When Sr2PtZnN (space group #11) is calculated with r²SCAN, the elastic constant C46 is 4.0 GPa. When ordered BaZr0.5Ti0.5O3 (space group #225) is calculated with r2SCAN shifted to the HSE06 gap, the static refractive index n(0) is 2.15, the high-frequency dielectric constant is 4.64, the index of refraction n for 589 nm light is 2.22, the constringence is 25, the direct absorption onset at α = 1 μm⁻¹ is 4.08 eV and the calculated offset of the absorption onset above the band gap is 0.21 eV. When Pt9Sn2Sb (space group #123) is calculated with r²SCAN, the mean interband ε″ (800–2500 nm) is 16. When Sc4AgZnAl2 (space group #166) is calculated with r²SCAN, the zz component of the Ag electric-field-gradient tensor in its principal axis system is 0.27 ×10²¹ V/m², the η_Q(Ag) is 0.00, the zz component of the Zn electric-field-gradient tensor in its principal axis system is -0.16 ×10²¹ V/m², the η_Q(Zn) is 0.00, the magnitude of the Zn quadrupole coupling constant is 0.476 MHz and the Zn NQR frequency ν_NQR (highest line) is 0.143 MHz. When Cs3Ag2CdF9 (space group #164) is calculated with r2SCAN shifted to the HSE06 gap, the calculated offset of the absorption onset above the band gap is 0.00 eV, the direct absorption onset at α = 10 μm⁻¹ is 0.66 eV, the absorption coefficient at 589 nm from direct transitions is 19 per μm and the theoretical maximum power conversion efficiency of a 0.5 μm thick solar cell from direct absorption is 9.8 %. When Sr2Al3Ge4 (space group Cmce) is calculated with r²SCAN, the ρλ along the worst axis is 54.9 ×10⁻¹⁶ Ω m². When Ba2Mg6CuZn (space group #225) is calculated with r²SCAN, the avg. Bader charge (Ba) is 0.92 e, the avg. Bader charge (Mg) is 1.00 e, the avg. Bader charge (Cu) is -4.17 e and the avg. Bader charge (Zn) is -3.64 e. When Ni2CoBr6 (space group #12) is calculated with HSE, the largest sphere-integrated Co moment magnitude is 2.67 μ_B, the largest sphere-integrated Ni moment magnitude is 1.64 μ_B and the largest sphere-integrated Br moment magnitude is 0.14 μ_B.